MgCu2-type YFe$_2$; BEEF-vdW; average volume per atom 16.6 A^3/atom